Task: estimate the HSE06 ΔSCF result for the mean line of the regular Ge atoms inside the Ge in a stack of GeO2 on Ge(001) (remark: one small model of the interface).
Answer: difference of the Ge 2p binding energy from that of gaseous GeH4 (the solid's counted from the valence band maximum of Ge, and the gas's from the vacuum level) -7.53 eV